Computed values

Crystal; Symmetry; Case; Functional; Formation energy [eV]
Y8SiSe3S4; R-3m; neutral S vacancy (site 2 of 2), 32-atom cell, from the pure elements; MACE-MPA-0 (machine-learned potential); 4.25